DFT results

Calculations on cubic double perovskite TaAlSr2O6 (at p = 5 GPa) with HLE17 yield a calculated band gap Eg of 3.90 eV. Calculations on 2H-WTe2 (P6_3/mmc) (under biaxial strain of +2.4% in the (0001) plane, other dimensions fixed) with CAM-B3LYP yield a calculated band gap Eg of 3.24 eV. When WTe2 (1T', 6-layer polytype) is measured, the band gap is 0.06 eV (quantum spin Hall monolayer on bilayer graphene/6H-SiC, ARPES). With HSE06 hybrid DFT, we obtain for ordered Sc0.5Al0.5N (P4/mmm) (at p = 4 GPa) a calculated band gap Eg of 1.77 eV. With HSE06 hybrid DFT, we obtain for TlInK2I6 (R3) a calculated band gap Eg of 2.06 eV. With evGW0@r2SCAN, we obtain for SrAg2PbCl6 (R-3) (at 1.5 GPa) a calculated band gap Eg of 5.30 eV. With evGW0@PBEsol, we obtain for Hg2Zn5S6Se (Imm2) a calculated band gap Eg of 1.23 eV. With HSE03, we obtain for AuWSe4 (P2/m) (lattice fixed to that of CrAuSe4) a calculated band gap Eg of 0.00 eV. Calculations on ZnTe (F-43m) (-2.4% uniaxial strain parallel to [110]) with RS-DDH yield a calculated band gap Eg of 1.96 eV. Experimentally, unstrained ZnTe (cubic, F-43m) has a band gap of 2.26 eV (300 K). With HSE06 hybrid DFT, we obtain for Zn2YCaGe2 (P-3m1) a calculated band gap Eg of 0.00 eV. Calculations on Mg2CaK2Te4 (C2/m) with r2SCANh yield a calculated band gap Eg of 3.03 eV. With HSE06 hybrid DFT, we obtain for β-TiAl2O5 (-2% uniaxial strain parallel to [001]) a calculated band gap Eg of 4.70 eV. Calculations on GeSb2Se4 (R-3m) (uniaxial [0001] strain of -2.25%, laterally clamped) with SCAN (remark: doubtful: the gap is so narrow that the bands may be crossed or inverted) yield a calculated band gap Eg of 0.09 eV.